Simulation summary

* Ca$_{4}$TeSe$_{3}$ (#221): DFT (PBEsol) highest Γ-point phonon frequency of the simulation cell 235.3 cm^-1, energy of mixing ΔE$_{mix}$ (reference states: CaSe and CaTe, both in space group Fm$\bar{3}$m) 36.40 meV atom⁻¹
* MgCd$_{3}$O$_{4}$ (#221): DFT (PBEsol) highest Γ-point phonon frequency of the simulation cell 429.5 cm^-1
* SiGe$_{3}$ (#115): DFT (PBEsol) highest Γ-point phonon frequency of the simulation cell 392.9 cm^-1
* VTaO4 (Pmma): MACE-MPA-0 (machine-learned potential) highest Γ-point phonon frequency of the simulation cell 972.5 cm^-1
* rutile HfO2 (P42/mnm): DFT (PBE) highest Γ-point phonon frequency of the simulation cell 777.2 cm^-1
* Ga$_{6}$TeSe$_{2}$S$_{3}$, isolated sheet: DFT (PBE) highest Γ-point phonon frequency of the simulation cell 323.3 cm^-1
* TaNbS$_{8}$ (#89): DFT (PBEsol) highest Γ-point phonon frequency of the simulation cell 379.9 cm^-1
* Sn$_{5}$Si$_{3}$ (#215): DFT (PBE) highest Γ-point phonon frequency of the simulation cell 314.9 cm^-1, mixing energy relative to Si and Sn in the Fd$\bar{3}$m structure 143.5 meV atom⁻¹, G$_{Hill}$ 30.92 GPa, Hill-averaged Young's modulus 76.53 GPa
* Cd$_{4}$TeSe$_{3}$ (#215): DFT (PBEsol) highest Γ-point phonon frequency of the simulation cell 177.4 cm^-1, energy of mixing ΔE$_{mix}$ (reference states: CdTe and CdSe, both in space group F$\bar{4}$3m) 10.59 meV atom⁻¹
* alpha-quartz GeO2 (P3221): DFT (r2SCAN) highest Γ-point phonon frequency of the simulation cell 944.0 cm^-1
* Rb$_{2}$TeBr$_{6}$ (#225): DFT (LDA) highest Γ-point phonon frequency of the simulation cell 203.1 cm^-1
* Mg$_{3}$P$_{2}$O$_{8}$ (#166): MACE-MPA-0 (machine-learned potential) highest Γ-point phonon frequency of the simulation cell 1155 cm^-1
* Ge$_{2}$SeS, isolated sheet: MACE-MPA-0 (machine-learned potential) highest Γ-point phonon frequency of the simulation cell 276.0 cm^-1, mixing energy relative to isostructural GeSe and GeS sheets 1.840 meV atom⁻¹
* B1 ZnO: SevenNet-l3i5 (machine-learned potential) highest Γ-point phonon frequency of the simulation cell 411.6 cm^-1
* GaTe (#140): MACE-MPA-0 (machine-learned potential) highest Γ-point phonon frequency of the simulation cell 214.2 cm^-1
* Co$_{2}$LiCuO$_{8}$ (#71): MACE-MPA-0 (machine-learned potential) highest Γ-point phonon frequency of the simulation cell 655.7 cm^-1, energy of mixing ΔE$_{mix}$ (reference states: CoCuO$_{4}$ and CoLiO$_{4}$, both in space group Cmmm) 8.824 meV atom⁻¹
* ScInAlGaN$_{4}$ (#6): DFT (PBE) highest Γ-point phonon frequency of the simulation cell 665.2 cm^-1, energy of mixing ΔE$_{mix}$ (reference states: ScInGa$_{2}$N$_{4}$ and ScInAl$_{2}$N$_{4}$, both in space group Pm) -1.150 meV atom⁻¹
* CsKAgInCl$_{6}$ (#216): PET-OMAD-S (machine-learned potential) highest Γ-point phonon frequency of the simulation cell 280.3 cm^-1
* ZnTe (F-43m): DFT (PBE) highest Γ-point phonon frequency of the simulation cell 174.2 cm^-1
* Hf$_{2}$S$_{2}$TeSe, isolated sheet: DFT (PBEsol) highest Γ-point phonon frequency of the simulation cell 302.8 cm^-1
* zinc-blende SiC: DFT (PBEsol) highest Γ-point phonon frequency of the simulation cell 837.8 cm^-1, mixing energy relative to C and Si in the Fd$\bar{3}$m structure -273.4 meV atom⁻¹
* NbAu$_{3}$ (#225): MACE-MPA-0 (machine-learned potential) highest Γ-point phonon frequency of the simulation cell 134.7 cm^-1
* SnPbTe$_{2}$ (#123): DFT (PBE) highest Γ-point phonon frequency of the simulation cell 78.75 cm^-1
* BaSr$_{3}$Zr$_{4}$O$_{12}$ (#229): rigid-ion Morse (force field) highest Γ-point phonon frequency of the simulation cell 911.2 cm^-1
* MoO3 (P4/nmm): DFT (PBE) highest Γ-point phonon frequency of the simulation cell 959.5 cm^-1
* Al$_{2}$In$_{2}$AsSb$_{3}$ (#38): DFT (LDA) highest Γ-point phonon frequency of the simulation cell 322.0 cm^-1, energy of mixing ΔE$_{mix}$ (reference states: Al$_{4}$AsSb$_{3}$ and In$_{4}$AsSb$_{3}$, both in space group Amm2) 8.316 meV atom⁻¹
* Hf$_{2}$ZrPtS$_{8}$, isolated sheet: DFT (PBEsol) highest Γ-point phonon frequency of the simulation cell 330.9 cm^-1
* ScLa$_{2}$AlO$_{6}$ (#148): DFT (LDA) highest Γ-point phonon frequency of the simulation cell 743.0 cm^-1
* TiSn$_{2}$O$_{6}$ (#21): DFT (PBEsol) highest Γ-point phonon frequency of the simulation cell 940.2 cm^-1
* CuAu-ordered AlGaN$_{2}$: DFT (PBEsol) highest Γ-point phonon frequency of the simulation cell 700.6 cm^-1, energy of mixing ΔE$_{mix}$ (reference states: GaN and AlN, both in space group F$\bar{4}$3m) 1.487 meV atom⁻¹
* K$_{2}$PtC$_{2}$ (#164): DFT (PBE) highest Γ-point phonon frequency of the simulation cell 1831 cm^-1
* cubic SrSnO$_{3}$ (#221): DFT (LDA) highest Γ-point phonon frequency of the simulation cell 839.4 cm^-1